Simulation summary

With r2SCAN, we obtain for VTi3Si4 (Pm) a K0 of 162 GPa.
Calculations on Pd3YS4 (Pm-3n) with r2SCAN yield a crystal density of 6.00 g/cc, an E_hull (compound itself excluded from the hull) of 4 meV atom⁻¹, a cohesive energy per atom of 4.58 eV per atom and a density of states at the Fermi level of 0.42 per eV per atom.
With PBE0, we obtain for Ti3Mg2O8 (P-1) a theoretical bandgap energy of 5.8 eV.
With r2SCAN+rVV10, we obtain for Mo3V2O14 (P3) a crystal density of 3.52 g/cc, an E_hull (compound itself excluded from the hull) of 62 meV atom⁻¹ and a cohesive energy per atom of 5.75 eV per atom.
Calculations on tin(II) selenide (SnSe) (R-3m) with HSE06+D3 yield a formation energy per atom of -0.4 eV per atom. In experiments on SnSe (Pnma), the formation enthalpy is -0.46 eV/atom (298.15 K).
With r2SCAN+rVV10, we obtain for Hg2SbAs (Pca2_1) a theoretical bandgap energy of 0.0 eV.
Calculations on HgGeSe3 (C222_1) with r2SCAN+rVV10 yield a mean atomic volume of 28 Å³/atom.
Calculations on BiMg23Sr6 (Fm-3m) with r2SCAN yield a K0 of 30 GPa.
With r2SCAN, we obtain for YNiZnSi2 (I-4m2) an electrical resistivity at 300 K of 12 μΩ·cm.
With r2SCAN, we obtain for InTl3Sb2Te2Se4 (P3m1) a G-modulus of 19 GPa and a Young's modulus of 50 GPa.
With r2SCAN, we obtain for the (1 1 1) Pb3Ac surface (Pm-3m) a surface energy γ of 0.5 J/m².
With r2SCAN+U, we obtain for Li4WO5 (P-1) a K0 of 94 GPa.
With r2SCAN, we obtain for FeDyB4 (P2/m) a K0 of 205 GPa.
With Boltzmann equation in r2SCAN+rVV10, we obtain for MoW3S8 (P-6m2) a r2SCAN BTE coherent share of κ_lat at 300 K of 0.00 %, a lattice thermal conductivity anisotropy ratio κ_max/κ_min at 300 K (BTE, r2SCAN) of 104.97, a smallest eigenvalue of the κL tensor at 300 K (r2SCAN-BTE) of 1.75 W/mK, a r2SCAN Boltzmann-equation mean phonon linewidth relative to frequency at 300 K of 0.10 % and a direction-averaged lattice thermal conductivity κL at 300 K from dispersion-corrected r2SCAN of 123.0 W/mK.
With Boltzmann equation in r2SCAN, we obtain for Tl4Te3O9 (P3_1) (temperature: 300) a r2SCAN Boltzmann-equation mean phonon linewidth relative to frequency at 300 K of 21.27 %.
With r2SCAN+rVV10, we obtain for Re4Ta2B3 (Ima2) a magnetization M of 0.0 μB/atom.
With r2SCAN, we obtain for the (10-11) Cd3Hg3RbGeAs3S12 surface (R3) (remark: may be polar) a surface energy γ of 0.4 J/m².
With r2SCAN+rVV10, we obtain for Ho3AsSeS (P3m1) a K0 of 95 GPa.
With HSE06, we obtain for alpha-ferrous orthosilicate (temperature: 300) a Γ_4ph/Γ_total of heat-carrying modes (300 K, BTE, HSE06) of 10.0 % and a phonon mean free path at 50% cumulative lattice thermal conductivity at 300 K (BTE, HSE06) of 11.6 nm.
Calculations on the (10-10) surface of Na3Mn6Ga2As6Te2 (P-3m1) with r2SCAN yield a surface energy γ of 0.6 J/m².
Calculations on WTi2C3 (P-3m1) with r2SCAN yield a G-modulus of 220 GPa and a Young's modulus of 531 GPa.
With r2SCAN+rVV10, we obtain for YOI (Imm2) a mean atomic volume of 25 Å³/atom.
With r2SCAN+rVV10, we obtain for In2CdGeN4 (I-4) a K0 of 155 GPa.
Calculations on NdCr19O48 (P1) with r2SCAN+U yield a mean atomic volume of 15 Å³/atom.